{"formula": "K3PtP2", "sg": "C2/c", "xc": "r2SCAN+rVV10", "volume [Å³ per atom]": 28}